First-principles data

Q: What does DFT (r2SCAN) give for the complex formed by Si on the Hf site and the O self-interstitial in hafnium zirconate (HfZrO4) (Pc) (polar orthorhombic phase, Hf and Zr in alternate (001) planes, charge -2, at a 3-fold site of O, C1 symmetry, atom: the defect's Si, with 4 O as neighbours)?
A: The highest single-atom vibrational wavenumber with all other atoms frozen is 590 cm-1, the single-atom vibrational frequency along the axis of intermediate stiffness with all other atoms frozen is 582 cm-1 and the Einstein wavenumber along the softest principal axis (all other atoms fixed) is 546 cm-1.

Q: What does hybrid DFT (HSE06) give for Zn on Sn's site next to a vacancy of O in rutile SnO2 (P42/mnm) (charge +1, spin 1/2, about Cs symmetry)?
A: The total spin population on the O atoms is 1.02 electrons, the total spin population on the Sn atoms is -0.01 electrons and the total spin population on the Zn atoms is 0.00 electrons.

Q: What does PBE0-D3(BJ)/SMD//B3LYP-D4 give for the scission of the Si-N bond of Si(NH2)F2-NHSiH3 (a Si3N4 model cluster) by H2F3⁻ in aqueous solution (3 added explicit waters, c(etchant) = 1 mol/L, along the associative path) (remark: this method missed its lab check)?
A: The ΔGRC relative to isolated reactants (T = 25 °C) is 26.1 kJ mol⁻¹, the activation free energy ΔG‡ from the isolated reactants to TS1 at 25 °C (H transfer with formation of the Si-F bond) is 36.4 kJ mol⁻¹, the ΔG(INT1, adduct) at 25 °C relative to separated reactants is 2.2 kJ mol⁻¹, the G_rel of the 2nd TS (3 H transfers, T = 25 °C, zero at isolated reactants) is 10.6 kJ mol⁻¹, the G_rel of intermediate 2 (adduct, 25 °C, reference: reactants at infinite separation) is -38.7 kJ mol⁻¹ and the ΔG(isolated reactants → TS3) at 25 °C with the Si-O bond forming in TS3 is -4.6 kJ mol⁻¹.

Q: What does transition-state theory on rev-vdW-DF2//r2SCAN+rVV10 give for the reaction Si-H* + SiH2(NEt2)2 → Si-NEt2* + SiH3(NEt2) (ligand's swap with surface hydrogen) on H-terminated Si(100)-(2×1) with one H per dimer atom (computational cell spanning 1.18 nm^2) (remark: not checked against measurements; a higher saddle may lie on the way; a lower path may exist; crowded by its periodic images)?
A: The log10 of the first-order rate constant in s⁻¹ for barrier crossing from the adsorbed state at 100 °C is -3.9, the log10 of the first-order rate constant in s⁻¹ for barrier crossing from the adsorbed state at 200 °C is -0.6, the log10 of the first-order rate constant in s⁻¹ for barrier crossing from the adsorbed state at 300 °C is 1.6 and the log10 of the first-order rate constant in s⁻¹ for barrier crossing from the adsorbed state at 400 °C is 3.1.

Q: What does r2SCAN-D4//ωB97X-D3(BJ) give for the protonolysis channel of the gas-phase PtCl2(CO)2 + CH3C(O)OH reaction leading to Pt(CH3C(O)O)Cl(CO)2 + HCl (remark: the same calculation in ωB97M-V missed its lab check on activation energies)?
A: The singlet TS enthalpy at 298 K with respect to the isolated reactants (step 2 of 2) is 4.6 kJ mol⁻¹.

Q: What does DFT (LDA) give for perovskite SrHfO3 with 1 La and 1 K co-substituted on the Sr site in 8 formula units (most favorable arrangement found, cell and ions relaxed, space group Pm, pseudo-cubic axes with a ≤ b ≤ c, monodomain fixed-strain response at 0 K) (remark: the same calculation in r2SCAN+rVV10 missed its lab check)?
A: The directionally averaged static relative permittivity εr is 27.6, the static εr (E ∥ a) is 28.0, the static κ along the b axis is 29.0 and the εc(0) is 25.7.

Q: What does r2SCAN+rVV10 give for the band of the Hf-O stretch of O bonded to Hf and Mg (mixed with the Mg-O stretch of O bonded to Hf and Mg; one mode per cell) at the reacting site after the step Mg-O-H* + HfCl4 → Mg-O-HfCl3* + HCl (earlier: MgCp2 binds at O-H and loses Cp as CpH, then H2O replaces the grafted group's Cp with OH, releasing CpH) on (101) surface of α-cristobalite SiO2 with 4.9 Q³ silanols/nm² (slab model with a cell area of 1.6 nm²) (remark: not checked against measurements; the product may have lower forms)?
A: The infrared band strength per cell for out-of-plane polarisation is 86 km/mol.

Task: estimate the ωB97M-V/C-PCM//B3LYP-D4 result for the aqueous reaction SiF3(CH2CH3) + H2O → CH3(CH3) + SiF3(OH) (undissociated molecules at 1 mol/L in pure water, no explicit solvent) (remark: checked against only a few measurements).
Answer: free-energy change ΔG from reactants to products at 25 °C -96.9 kJ mol⁻¹

Task: estimate the HSE06//r2SCAN+rVV10 result for the reaction OH(surface) + HBr(g) → Br(surface) + H2O(g) on partially Br-exchanged AlN(10-10) (1.1 OH per nm² replaced by Br), originally with one OH on each top Al and one H on each top N (in-plane supercell area: 0.93 nm2) (remark: not checked against measurements; the starting surface has a lower form).
Answer: mean reaction energy between zero coverage and this coverage -0.15 eV

Task: estimate the HSE06 ΔSCF result for an added O atom (bonded to 2 Zn at 1.93 to 2.05 Å and 2 In at 2.13 to 2.23 Å; 6.2 Å into the amorphous InGaZnO4 from the interface) at interstitial O (charge 0; 6.2 Å into the amorphous InGaZnO4 from the interface) in a stack of amorphous SiO2 on amorphous InGaZnO4 (remark: atoms' shifts narrowly missed their lab check; one small model of the interface; includes a wider rearrangement of the stack; atoms move off their sites).
Answer: O 1s chemical shift from the average binding energy in the bulk-like region of the amorphous InGaZnO4 in the absence of the defect -0.50 eV

Q: What does rev-vdW-DF2 give for solid Ti(C15H39N4Si3)(NHtBu) (C15H39N4Si3 has SMILES C[Si](C)(C)[N-]CCN(CC[N-][Si](C)(C)C)CC[N-][Si](C)(C)C) (molecular crystal, space group Cc, 2 formula units per primitive cell, hypothetical packing copied from the Zr analogue, an ordered model of a disordered crystal) (remark: this method missed its lab check on differences between like compounds; this functional's sublimation energies depend on the pseudopotentials)?
A: The static sublimation energy without vibrational contributions is 138.9 kJ mol⁻¹, the enthalpy change on sublimation at 298 K is 136.3 kJ mol⁻¹, the E(unrelaxed isolated molecule) − E(crystal per molecule) is 144.6 kJ mol⁻¹ and the negative of the monomer deformation energy in the crystal (−E_def) is -5.6 kJ mol⁻¹.

Task: estimate the DFT-PBEsol result for diffusion of interstitial B in disilicon dinitride oxide (Si2N2O) (Cmc21) (path: the lowest for long-range travel along one line, charge +3) (remark: not checked against measurements).
Answer: Em 1.48 eV

Task: estimate the DFT (r2SCAN) result for an O atom (bonded to 2 In and 1 Ga; 3.10 Å from the defect) at an O vacancy with one H 2.4 Å away (charge -1; as H on metal; the missing O was bonded to 1 Ga and 2 Zn; the metals nearest to the vacant site are Zn at 1.5 Å, Ga at 1.6 Å, Zn at 1.6 Å, Zn at 3.5 Å and Ga at 3.6 Å) in amorphous InGaZnO4 of low density (5.24 g/cm³) (remark: such values missed their lab check; a learned potential made the glass; metals trap two of the electrons, and in HSE06 such forms are almost never as stable as charge +1).
Answer: NQCC C_Q for ¹⁷O 4.70 MHz and ηQ 0.36

Q: What does r2SCAN on HSE06 geometries give for Co on La's site in hexagonal La2O3 (P-3m1) (charge -2, spin 1, about C1 symmetry, nucleus: Co with 3 O at 1.91 to 2.29 Å and 2 La at 3.08 to 3.10 Å, part of the defect and with the most spin) (remark: not checked against measurements)?
A: The cobalt-59 electric quadrupole coupling constant eQV_zz/h is 106 MHz.

Task: estimate the PBEsol on r2SCAN geometries result for Sb diffusing by the vacancy mechanism in hafnium(IV) carbide (HfC) (Fm-3m) (substitutional on the Hf site, paired with V_Hf) (remark: not checked against measurements).
Answer: solute–vacancy binding enthalpy at 0 K (positive when the pair is bound) 2.69 eV

Q: What does r2SCAN+rVV10 give for the reaction Si-Si + HCl → Si-Cl + H-Si of one molecule with one Si-Si bond in a-Si:H with C_H = 10 at.% (simulation cell: H12Si108) (one scissile bond of 2.33 Å, chosen for a low-energy TS, Si under attack linked to 4 Si, leaving-group Si linked to 4 Si at 89°, 111° and 134° to the scissile bond) (remark: this method missed its lab check on reaction energies; a learned potential made the glass; some cells of the glass have a lower form)?
A: The energy change on reaction, starting from the free gas and the gas-free glass (negative when favoured) is -0.22 eV.

Task: estimate the harmonic transition-state theory on optB88-vdW//rev-vdW-DF2 result for the reaction N2H4* → NH2NH* + H* on Ir(211) precovered with 9.1 NH per nm² (1.09 nm² cell) (remark: the same calculation in rev-vdW-DF2 missed its lab check on clean surfaces' barriers; the layer rearranges into a higher form than its reference, and a lower one may exist).
Answer: log10(k1/s⁻¹), forward step, T = 200 °C 1.7, log10(k1/s⁻¹), forward step, T = 300 °C 3.8, log10(k1/s⁻¹), forward step, T = 400 °C 5.3 and log10 of the backward rate constant in site⁻¹ s⁻¹ at 300 °C and unit coverages 6.4

Task: estimate the DFT (r2SCAN) result for the complex formed by In on the Ga site and Li on the Ga site in monoclinic gallium sesquioxide (defect charge -2, Ga site with CN = 6, host d(Ga–O) = 1.94–2.07 Å) (remark: such values missed their lab check).
Answer: O 1s XPS binding energy shift from the pristine host (initial-state approximation, one atom 1.4 Å away from the defect center) -1.52 eV, O 1s XPS binding energy shift from the pristine host (initial-state approximation, one atom 1.5 Å away from the defect center) -1.51 eV, O 1s XPS binding energy shift from the pristine host (initial-state approximation, one atom 2.4 Å away from the defect center) -1.64 eV, O 1s XPS binding energy shift from the pristine host (initial-state approximation, one atom 2.6 Å away from the defect center) -0.84 eV, initial-state ΔEB(O 1s), defective minus perfect crystal, for a single atom 2.7 Å from the defect centre (lower signed value of 2 site types there) -1.44 eV and initial-state ΔEB(O 1s) w.r.t. perfect crystal (one atom at r = 2.7 Å from defect center, higher-valued of 2 site types at this r) -0.80 eV

Task: estimate the DD-PBE0 on HSE06 geometries result for the complex formed by Al on the In site and Mo on the In site in cubic diindium trioxide (charge +1, spin 1, on the In site with 6 O at a mean 2.18 Å and the In site with 6 O at a mean 2.19 Å, about C1 symmetry, nucleus: Mo with 6 O at 2.01 to 2.17 Å, part of the defect and with the most spin) (remark: transition-metal guests' couplings missed their lab check; the orbital term is left out, and may be large).
Answer: A_iso(⁹⁵Mo) 85.5 MHz and molybdenum-95 axial hyperfine coupling b (A∥ = a + 2b) -10.4 MHz

Task: estimate the HSE06 on r2SCAN geometries result for an In atom (bonded to 5 O and 1 H; to 6 O without the defect; 2.37 Å from the defect) at an O vacancy with one H 2.8 Å away (charge -1; as H on metal; the missing O was bonded to 3 In and 1 Ga; the metals nearest to the vacant site are Ga at 1.4 Å, In at 2.0 Å, In at 2.5 Å, In at 3.6 Å and Ga at 3.9 Å) in amorphous In-Ga-Zn oxide (In:Ga:Zn = 3:1:1) (remark: such values missed their lab check, which had only other elements; a learned potential made the glass; metals trap two of the electrons, and in HSE06 such forms are almost never as stable as charge +1).
Answer: C_Q(¹¹⁵In) -239 MHz

Q: What does r2SCAN+rVV10//rev-vdW-DF2 give for (CH3)3CNH2(ads) → (CH3)3CNH(ads) + H(ads) on Mo(110) at an I precoverage of 5.3 nm⁻² (periodic surface cell of 1.12 square nanometres) (remark: the same calculation in rev-vdW-DF2 missed its lab check on clean surfaces' barriers; the layer rearranges into a higher form than its reference, and a lower one may exist)?
A: The forward barrier Ea,fwd, referenced to the adsorbed reactant is 1.04 eV and the transition-state energy relative to that on the clean surface, both referenced to the gas phase is 0.95 eV.

Q: What does rev-vdW-DF2 give for AlH(CH3)2* → AlH(CH3)* + CH3* on the (110) face of NiAl, Al/Ni-terminated, with 1.2 iPr-amd nm⁻² preadsorbed (1.64 nm² cell, iPr-amd: N,N'-diisopropylacetamidinate) (remark: this method missed its lab check on clean surfaces' barriers)?
A: The forward barrier Ea,fwd, referenced to the adsorbed reactant is 0.45 eV, the reverse activation barrier from the separately adsorbed products is 0.21 eV and the ETS − E(gas-phase reactant) is -1.28 eV.

Q: What does DFT (r2SCAN) give for Ir on the Ti site in lead zirconate titanate 50/50 (Pb2ZrTiO6) (R3m) (remark: the spin is unsure)?
A: The number of singly occupied orbitals in the +5 charge state is 0.0, the number of singly occupied orbitals in the +4 charge state is 1, the number of singly occupied orbitals in the +3 charge state is 2, the number of singly occupied orbitals in the +2 charge state is 3, the number of singly occupied orbitals in the +1 charge state is 2 and the number of singly occupied orbitals in the 0 charge state is 1.

Task: estimate the LAK on r2SCAN geometries result for an O atom (bonded to 1 Ga and 3 Zn; 3.93 Å from the defect) at an O vacancy holding two H (charge +2; as one H on metal and a hydroxyl; the missing O was bonded to 2 Ga and 1 Zn; nearest metals Ga at 1.8 Å, Zn at 2.2 Å, Ga at 2.9 Å, Zn at 3.1 Å and Ga at 3.2 Å) in amorphous oxide of Ga and Zn in the atomic ratio 1:1 (remark: such values missed their lab check; a learned potential made the glass; the sign means little, as η is near 1).
Answer: NQCC C_Q for ¹⁷O 2.63 MHz

Task: estimate the r2SCAN+rVV10 result for a tetragonal P4mm PbZr0.5Ti0.5O3(001) ferroelectric capacitor with Au(001) electrodes under short-circuit boundary conditions (17 cation planes thick, ending in (Zr,Ti)O2, ordered alloy, fcc Au strained to fit the film, abrupt single-domain model, at the interface that the polarization points away from) (remark: not checked against measurements).
Answer: out-of-plane separation Δz between the film's outermost cations and the electrode's terminating plane 2.55 Å, Δz_buckling (first electrode layer) 0.00 Å, σ_Bader (electrode half next to the interface) 1.52 e/nm², average Bader charge of the film's outermost O atoms -1.18 e and maximum height of the film's O atoms above its outermost cation plane 0.31 Å

Q: What does transition-state theory with Eckart tunneling on PBE0-D3(BJ)//ωB97X-D3(BJ) give for the gas-phase protolytic release of cyclopentadiene from CpRu(CO)2Et by CH3SH, leaving Ru(C2H5)(CH3S)(CO)2 (remark: the same calculation in ωB97M-V missed its lab check on rates; part of the path wasn't followed, so the barrier may be higher)?
A: The log10 of the high-pressure-limit rate constant (cm³ molecule⁻¹ s⁻¹) at 100 °C is -28.5, the log10 of the high-pressure-limit rate constant (cm³ molecule⁻¹ s⁻¹) at 200 °C is -25.7, the log10 of the high-pressure-limit rate constant (cm³ molecule⁻¹ s⁻¹) at 300 °C is -23.8 and the log10 of the high-pressure-limit rate constant (cm³ molecule⁻¹ s⁻¹) at 400 °C is -22.5.

Q: What does RPBE give for the N-terminated rock-salt TaN(111) / CsCl-type RuAl(110) junction (stack order bottom → top, 12:8 coincidence-lattice match, strained by at most 2.2%, twist angle 8° between consecutive crystals' close-packed rows) (remark: the same calculation in r2SCAN missed its lab check; an idealized interface; a layer is distorted or partly rebuilt; counted to the lower form of the bare face)?
A: The work of adhesion Wad of the TaN (lower)/RuAl (upper) interface is 1.62 J/m2.

Q: What does DFT-PBEsol give for Hf0.25Zr0.75O2 (Pca2₁) doped with Ti at 3.12% of the cation sublattice (fully relaxed, single Zr24Hf7TiO64 SQS) (remark: not checked against measurements)?
A: The average ion-clamped dielectric constant ε∞ is 5.50.

Q: What does PBEsol on r2SCAN+rVV10 geometries give for the 6-cation-layer rutile (P42/mnm) SnO2(110) slab in vacuum (2 × 1 lateral supercell, no passivation, In_Sn ×2 and V_O ×1 per 43 Å² cell, dopants in the mid-slab layers) (remark: not checked against measurements)?
A: The solution energy (taking up bixbyite In2O3 and giving off rutile SnO2) is 1.114 eV per In and the absolute change in vacuum-level offset upon doping is 0.01 eV.

Q: What does ωB97M-V/SMD//B3LYP-D4 give for the reaction of Sc(OH)2(H2O)–NHSc(OH)2(H2O) (model compound for ScN) with HF and the H3O⁺ ion that cleaves the Sc–N linkage in water (route starting with metal binding of the new group, in 1 M pre-associated etchant with 3 extra explicit solvent waters) (remark: this method missed its lab check; the metal has fewer neighbors than in many solids, so may react far more easily than its film; the metal may hold too few waters; ωB97M-V's barriers on metals are below measured ones; forms with a further bridge, which can be much lower, were left out)?
A: The largest free energy barrier at 25 °C measured from the reactants or any preceding minimum is 53.9 kJ mol⁻¹ and the log10(k_Eyring/s⁻¹) per bond at 25 °C with 1 mol/L pre-associated etchant is 3.3.

Q: What does LAK on r2SCAN geometries give for an O atom (bonded to 2 In and 1 Ga at 1.91 to 2.12 Å) in amorphous In-Ga oxide (In:Ga = 3:1) (defect-free, quenched sample 6) (remark: such values missed their lab check; a learned potential made the glass)?
A: The NQCC C_Q for ¹⁷O is 4.48 MHz.

Task: estimate the RPBE//rev-vdW-DF2 result for N2H4 adsorbed on Ru(10-15) precovered with 1.2 dmpd per nm² (1.69 nm² cell, dmpd: 2,4-dimethylpentadienyl) (remark: the same calculation in rev-vdW-DF2 missed its lab check on clean surfaces; the clean surface's cell may differ in width).
Answer: adsorption energy relative to that on the clean surface (positive = destabilized) 0.37 eV